Calculated properties

## gaseous Zn(OEt)2
PBE0-D3(BJ) results
Zn-O bond distance, center to ligand: 1.757 Å
IAO partial charge of the central Zn atom: 1.42 e
net Bader charge on the Zn center: 1.22 e

## the reaction Al(N(CH3)2)3Cl* → Al(N(CH3)2)3* + Cl* on Al-terminated Al3Ti(110)
harmonic transition-state theory on r²SCAN+rVV10//rev-vdW-DF2 results
remark: the same calculation in rev-vdW-DF2 missed its lab check on barriers
log10 of the forward rate coefficient in s⁻¹ at 200 °C: 5.0
log10 of the forward rate coefficient in s⁻¹ at 300 °C: 6.6
log10 of the forward rate coefficient in s⁻¹ at 400 °C: 7.7
log10 k_b (s⁻¹ per site, unit coverages) at 300 °C: 3.4

## (100) facet of CoSi, Co/Si-terminated, with adsorbed CH3C, surface cell area 1.17 nm²
rev-vdW-DF2 results
remark: not checked against measurements
adsorbate formation energy averaged over the layer, 7.7 nm⁻², with chemical potentials set by CH4(g) and H2(g): 2.29 eV

## AlCl3 adsorbed on Cu(111)
r²SCAN+rVV10//rev-vdW-DF2 results
remark: the same calculation in rev-vdW-DF2 missed its lab check
ΔE_ads (negative for stable adsorption): -1.68 eV
formation energy relative to Al(s), HCl(g) and H2(g): -4.80 eV

## alpha-As2Te3 (C2/m), hafnium incorporated on the arsenic sublattice (Hf_As), 4i site, CN = 6 (Te), d_avg = 2.87 Å, optimal growth limit for incorporation, with μ_Hf − μ_Hf(elemental) = -2.98 eV and μ_As − μ_As(elemental) = 0 eV
r²SCAN+rVV10 with HSE06 band edges results
remark: not checked against measurements
formation energy at the VBM for charge state +1: 0.12 eV
formation energy (E_F = E_g/2): 0.50 eV

## InF3(01-12), ligand transfer F* + HCl → Cl* + HF, which hands Cl to a top In atom (originally bonded to 6 F), 1.17 nm² surface cell
r²SCAN+rVV10 results
zero-point energy correction to the activation barrier, relative to the adsorbed state: -0.02 eV
zero-point energy correction to the transition-state energy, relative to the separated reactants: 0.04 eV
ZPVE correction to the adsorption energy before reaction: 0.05 eV
zero-point contribution to the reaction energy with reactants and products both at infinite separation: 0.04 eV

## I-covered Pt(111) at a coverage of 7.5 I atoms/nm², starting from the clean surface, reaction HI(g) → I(surface) + 1/2 H2(g), 0.80 nm² surface cell
rev-vdW-DF2//r²SCAN+rVV10 results
remark: r2SCAN+rVV10 missed its lab check; a rebuilt layer, which a real surface needn't reach; r2SCAN+rVV10's magnetism here may be an artefact
mean energy of reaction for building up this coverage from zero: -1.23 eV

## vacancy-compensated Si-doped zinc-blende AlN (Si on 18.8% and vacancies on 6.25% of cation sites), 0 GPa, Al36Si9N48 quasirandom supercell, single configuration
DFT (LDA) results
remark: not checked against measurements
total energy relative to the wurtzite structure: 61.6 meV per formula unit

## gaseous TeH(SMe), name: hydrido(methanethiolato)tellurium
ωB97M-V//ωB97X-D3(BJ) results
energy of the optimised cation relative to the vertically ionised molecule: -0.56 eV

## a-TiO2 with a surface OH coverage of 4.1 per nm², reaction O-H* + HfCl4 → O-HfCl3* + HCl at a full inhibitor layer of pyridine (bound by pyridine + H* → C5H6N*; 1.4 per nm²), less one molecule per cell,, 1.46 nm² supercell
r²SCAN+rVV10 results
remark: not checked against measurements; one patch of a glass that a learned potential made
TS energy relative to separated reactants: -1.09 eV
activation energy from the adsorbed state: 1.31 eV
inhibitor-induced shift in transition-state energy (inhibited minus uninhibited surface, each at its best site): 0.38 eV
reaction energy to the adsorbed products, relative to the separated reactants: -1.26 eV
reaction energy to the fully separated products, referenced to the separated reactants: -0.86 eV

## gas-phase reaction Sr(NEtMe)2 → SrH(NEtMe) + MeN=CHMe
transition-state theory on ωB97M-V//PBE0-D3(BJ) results
remark: not checked against measurements; the saddle lies below the separated products
log10 k∞ (s⁻¹) at 200 °C: 3.7
log10 k∞ (s⁻¹) at 300 °C: 6.1
log10 k∞ (s⁻¹) at 400 °C: 7.3

## the gas-phase dissociative ionization e⁻ + WO2(NH2) → WO(NH2) + O⁺ + 2 e⁻
ωB97M-V//ωB97X-D3(BJ) results
remark: not checked against measurements
thermochemical threshold E_th(0 K): 21.18 eV

## the aqueous cleavage of the Sn-O bond of Sn(CH3)(OH)2-OSn(OH)2CH3 (a cluster model of a tin-oxo resist) by water (helped by NH3), 3 further explicit waters, etchant at 1 mol/L, hydrolysis
r²SCAN-D4/SMD//B3LYP-D4 results
remark: this method missed its lab check; rough, as its top isn't a saddle; the metal has fewer neighbors than in many solids, so may react far more easily than its film; the metal may hold too few waters; ωB97M-V's barriers on metals are below measured ones; forms with a further bridge, which can be much lower, were left out
effective activation Gibbs energy at 25 °C (maximum rise above the lowest preceding minimum, reactants included): 26.0 kJ/mol
log10 k (Eyring, per bond, k in s⁻¹, 25 °C, 1 M etchant): 8.2

## Al(C2H7O7P2)(H2O)4²⁺ (aq), octahedral, singlet, ligand bound by 2 phosphoryl O, protonated at alcohol O and phosphoryl O ×3; ligand, in any protonation state: 1-hydroxyethane-1,1-diphosphonate
B3LYP-D4/C-PCM with 12 explicit outer waters results
average Al–O(phosphoryl) bond length: 1.887 Å
Al–water bond distance (avg.): 1.922 Å
number of H-bonds donated to outer-shell waters: 11
n_HB accepted from outer-shell waters: 5

## Cl⁺ fragment ion production via e⁻ + SnCl2I2 → SnClI2 + Cl⁺ + 2e⁻ in the gas phase
r²SCAN-D4//ωB97X-D3(BJ) results
remark: not checked against measurements
thermochemical threshold E_th(0 K): 16.37 eV

## reaction Ru(Cp)* → Ru(cyclo[CCHCHCHCH])* + H* on Ru(0001) precovered with 3.9 N per nm², surface cell area 1.02 nm²
RPBE//rev-vdW-DF2 results
remark: the layer rearranges into a higher form than its reference, and a lower one may exist; the search may have missed a lower arrangement of the layer; it binds differently on the clean surface
change in transition-state energy from the clean surface, with both energies relative to the gas: 0.21 eV

## gaseous HfCpH3, name: (cyclopentadienyl)trihydridohafnium
ωB97X-D3(BJ) results
zero-point vibrational energy: 2.793 eV

## B1 MgO with 4 substitutional Ca on the Mg sublattice per 16-formula-unit supercell, one special quasirandom structure, stress-free
HSE06 on r²SCAN+rVV10 geometries results
remark: not checked against measurements
energy relative to 0.75 rock-salt MgO + 0.25 rock-salt CaO: 178.1 meV per formula unit

## the gas-phase dissociative electron attachment e⁻ + FeI(CO)2 → FeI(CO)⁻ + CO
ωB97M-V//ωB97X-D3(BJ) results
remark: not checked against measurements; spin-contaminated
thermochemical threshold E_th(0 K): -0.72 eV

## Hf0.5Zr0.5O2:(Sc,F) in the polar Pca2₁ phase, 6.25% cation-site Sc and 3.12% anion-site F, zero stress, single Hf15Zr15Sc2O62F2 SQS cell, homogeneous polarization switching with polar and spacer layers interchanged
r²SCAN+rVV10 results
mean anion shift relative to the cation sublattice: 0.563 Å
path-averaged effective charge of an anion: -1.92 e

## BaAu2In2 (Pnma), at the r2SCAN equilibrium geometry, lattice constants ordered b < a < c
LAK results
G/A (ballistic) across (001): 0.289 ×10¹⁵ S/m²
G/A (ballistic) across (100): 0.324 ×10¹⁵ S/m²
G/A (ballistic) across (010): 0.469 ×10¹⁵ S/m²
G/A (ballistic) across (110): 0.451 ×10¹⁵ S/m²
G/A (ballistic) across (101): 0.322 ×10¹⁵ S/m²
G/A (ballistic) across (011): 0.453 ×10¹⁵ S/m²

## amorphous indium-gallium oxide (1:2 In:Ga), In atom (bonded to 5 O at 2.01 to 2.26 Å), pristine, quenched model 2
DFT (r2SCAN) results
remark: such values missed their lab check, which had only other elements; a learned potential made the glass
¹¹⁵In C_Q: -410 MHz
EFG asymmetry parameter η: 0.43

## aluminum on Ir sites in the IrAl(110) / Ta-terminated WC-type TaN(0001) coincidence interface, antisite coverage of 1 per 1.14 nm², lattice matching 9:16 (surface cells), θ = 5.9°, ε(TaN) = -0.4%, -4.2%
DFT (r2SCAN) results
remark: this method missed its lab check; an idealized interface, with no sites tried inside the TaN; the host has moments that may be an artifact; the conductor would break within itself first
Rice–Wang cohesion change ΔW_sep per antisite atom on the IrAl fracture surface (negative means embrittling, positive means strengthening): -1.15 eV
ΔW_sep, antisite on the IrAl fracture surface, per unit area: -0.16 J/m²

## Si dangling bond back-bonded to two N and one O near the Si2N2O/Si(001) interface, 3.4 Å into the amorphous Si2N2O from interface 2, total charge 0, reaction: Si-H → bare Si + H on a nearby anion
RPBE results
remark: one path at one site in one model; not checked against measurements
ΔE = E_final − E_initial: 2.21 eV

## the gas-phase dissociative electron attachment e⁻ + WCl5(OiPr) → WCl5 + OiPr⁻
B2GP-PLYP-D3(BJ)//ωB97X-D3(BJ) results
remark: not checked against measurements
thermochemical threshold E_th(0 K): 1.51 eV

## wurtzite-structure Al0.75Sc0.25N containing 4.17 at.% magnesium and 4.17 at.% silicon relative to total cations, 0 GPa, Al32Sc12Si2Mg2N48 quasirandom supercell, single configuration
r²SCAN+rVV10 results
mean Bader net atomic charge on aluminum: 2.50 e
mean Bader net atomic charge on silicon: 3.14 e
mean Bader net atomic charge on scandium: 1.88 e
mean Bader net atomic charge on magnesium: 1.69 e
mean Bader net atomic charge on nitrogen: -2.34 e

## the reaction AlH(CH3)Cl* → AlHCl* + CH3* on Al-terminated RuAl(100)
optB88-vdW//rev-vdW-DF2 results
remark: the same calculation in rev-vdW-DF2 missed its lab check
activation energy (E_a) relative to the adsorbed reactant state: 1.22 eV
transition-state energy relative to the gas-phase reactant: -1.08 eV

## interstitial La in amorphous Ta2O5, E_F at midgap
HSE06 on r²SCAN geometries results
remark: not checked against measurements; a learned potential made the glass
most stable charge state: 3 e

## amorphous oxide with a metal composition of In:Ga:Zn = 3:1:2, In atom (neighbours O at 2.08, 2.10, 2.20, 2.21, 2.26 and 2.38 Å; nearest metal Zn at 3.11 Å; 2.81 Å from the defect) at interstitial H (charge +1; as a hydroxyl; nearest metals Ga at 2.4 Å, In at 2.6 Å, In at 2.6 Å, Zn at 2.7 Å and In at 2.8 Å)
DFT (r2SCAN) results
remark: not checked against measurements; a learned potential made the glass; without the cell's charged background, about 0.2 eV higher per unit of positive charge; with the core hole its sign may differ
In 1s BE shift (initial state only) vs. mean In BE of the defect-free film: 0.05 eV
initial-state contribution to the In 1s binding energy shift, referenced to the same atom with no defect present: 0.42 eV

## gas-phase ion-pair formation e⁻ + SiCl3(OSiMe3) → SiCl3⁻ + OSiMe3⁺ (rearranged) + e⁻
PBE0-D3(BJ)//ωB97X-D3(BJ) results
remark: not checked against measurements
thermochemical threshold E_th(0 K): 8.86 eV

## InGaZnO4 (amorphous, quench rate = 270 K/ps), O atom (of those within 4 Å) whose 1s level changes most at an O vacancy holding one H (charge -1; with two electrons trapped on metals)
LAK ΔSCF on r²SCAN geometries results
remark: not checked against measurements; a learned potential made the glass; most sites may ionize in a larger cell; some sites aren't minima in HSE06; most sites include a lasting rearrangement of the glass; most sites are probably less stable than at charge +1
intersite spread in the chemical shift of the O 1s photoelectron binding energy (1σ, 22 sites): 0.60 eV

## 3L-WSe2 in the AbA/BcB/CaC configuration, stacking sequence read from the bottom up, capital letters denote anions
r²SCAN+rVV10 results
remark: not checked against measurements
absolute Γ-point VBM position (referenced to the vacuum above): -5.171 eV
fraction of the VBM state localized on layer 1 from the bottom: 16 %
fraction of the VBM state localized on layer 2 from the bottom: 58 %
fraction of the VBM state localized on layer 3 from the bottom: 27 %
E_C − E_vac,top at 0.53 of the Γ→K path: -3.801 eV
fraction of the CBM probability density in layer 1 from the bottom: 37 %